Computed values

With optB88-vdW on rev-vdW-DF2 geometries, we obtain for an ordered monolayer of the thiol C6HF5S (R-SH → RS* + ½ H2, R = pentafluorophenyl) on adsorbate-free Ni(111) surface (2-molecule cell, 3.21 molecules/nm²) (remark: not checked against measurements) a ΔE_rxn per molecule (vs uncoated surface + gas, negative if favourable) of -2.07 eV. With rev-vdW-DF2, we obtain for an ordered monolayer of the thiol C10H5F17S (R-SH → RS* + ½ H2, R = 1H,1H,2H,2H-perfluorodecyl) on bare WC(0001), ending in W (1-molecule cell, 2.73 molecules/nm²) (remark: not checked against measurements) a ΔE_rxn per molecule (vs uncoated surface + gas, negative if favourable) of -3.24 eV, a reaction energy per unit area relative to the uncoated surface and gas-phase molecules (negative = favorable) of -8.9 eV/nm² and a bare-substrate work function of 5.11 eV. Calculations on an ordered monolayer of the phosphonic acid C10H6F17O3P (R-PO(OH)2 → RPO3H* + H*, R = 1H,1H,2H,2H-perfluorodecyl, H* on a surface anion) on bare wurtzite ZnO(10-10) (1-molecule cell, 1.99 molecules/nm²) with rev-vdW-DF2 (remark: not checked against measurements) yield a ΔE_rxn per molecule (vs uncoated surface + gas, negative if favourable) of -3.81 eV and a reaction energy per unit area relative to the uncoated surface and gas-phase molecules (negative = favorable) of -7.6 eV/nm². Calculations on an ordered monolayer of the alkene C10H20 (Ge-H* + R-CH=CH2 → Ge-CH2CH2R*, R = octyl) on H-terminated Ge(111) (one H per surface Ge atom) (1-molecule cell, 3.61 molecules/nm²) with r2SCAN+rVV10 on rev-vdW-DF2 geometries (remark: not checked against measurements) yield a ΔE_rxn per molecule (vs uncoated surface + gas, negative if favourable) of -2.04 eV. Calculations on an ordered monolayer of the amine C6H7N (R-NH2 → RNH2*, R = phenyl) on adsorbate-free Al(111) surface (2-molecule cell, 4.84 molecules/nm²) with BEEF-vdW on rev-vdW-DF2 geometries (remark: not checked against measurements; a thicker slab binds a little more weakly; not every molecule is bonded to the surface) yield a ΔE_rxn per molecule (vs uncoated surface + gas, negative if favourable) of -0.48 eV. Calculations on an ordered monolayer of the phosphonic acid C6H7O3P (R-PO(OH)2 → RPO3H* + H*, R = phenyl, H* on a surface anion) on adsorbate-free rutile-type SnO2(110) (2-molecule cell, 4.66 molecules/nm²) with BEEF-vdW on rev-vdW-DF2 geometries (remark: not checked against measurements; sensitive to the slab's thickness; not every molecule is bonded to the surface; protons moved, so the layer isn't quite the equation's product) yield a ΔE_rxn per molecule (vs uncoated surface + gas, negative if favourable) of -2.11 eV. With BEEF-vdW on rev-vdW-DF2 geometries, we obtain for an ordered monolayer of the alkyne C10H18 (R-C≡CH → RCC* + ½ H2, R = octyl) on adsorbate-free Rh(111) surface (2-molecule cell, 4.6 molecules/nm²) (remark: not checked against measurements) a ΔE_rxn per molecule (vs uncoated surface + gas, negative if favourable) of -1.93 eV and a bare-substrate work function of 5.36 eV. With optB88-vdW on rev-vdW-DF2 geometries, we obtain for an ordered monolayer of the amine C10H6F17N (R-NH2 → RNH2*, R = 1H,1H,2H,2H-perfluorodecyl) on pristine (100) face of MgO (1-molecule cell, 2.84 molecules/nm²) (remark: not checked against measurements) a ΔE_rxn per molecule (vs uncoated surface + gas, negative if favourable) of -1.95 eV.